{"formula": "cubic Pt6Sn2B", "sg": "Fm-3m", "xc": "r2SCAN", "mean atomic volume [Å³/atom]": 16}
{"formula": "tetragonal Fe9AsTe7(001)", "sg": "P4mm", "xc": "r2SCAN", "remark": "may be polar", "surface formation energy [J m⁻²]": 0.1}
{"formula": "monoclinic Na2AgSb2(20-1)", "sg": "C2/m", "xc": "r²SCAN+rVV10", "work function [eV]": 3.8}
{"formula": "Au4WO5", "sg": "I4", "case": "(201) surface", "xc": "r²SCAN+U", "remark": "may be polar", "surface formation energy [J m⁻²]": 0.6}
{"formula": "cubic ordered Mg3As0.5P1.5", "sg": "Ia-3", "xc": "r2SCAN", "magnetic moment per atom [μ_B/atom]": 0.0}
{"formula": "monoclinic Cu5S2Cl3(101)", "sg": "C2", "xc": "r2SCAN", "surface formation energy [J m⁻²]": 0.2}
{"formula": "triclinic CsZr2Ti3NbO13", "sg": "P-1", "xc": "r²SCANh", "formation energy per atom [eV atom⁻¹]": -3.3}
{"formula": "trigonal Mg2AlTi9N12", "sg": "P-3m1", "xc": "r2SCAN", "magnetic moment per atom [μ_B/atom]": 0.0}
{"formula": "hexagonal Hf2TiWAl3", "sg": "P6mm", "xc": "r2SCAN", "remark": "with spin-orbit coupling", "E_compound − E_competing phases [meV per atom]": 31}
{"formula": "tetragonal Fe3Ni(101)", "sg": "P4/mmm", "xc": "r2SCAN", "work function [eV]": 4.4}
{"formula": "orthorhombic BiScS3", "sg": "Pnma", "xc": "r²SCANh", "low-frequency dielectric constant": 41}
{"formula": "triclinic TlRh5S8", "sg": "P-1", "xc": "r2SCAN", "formation energy per atom [eV atom⁻¹]": -0.6}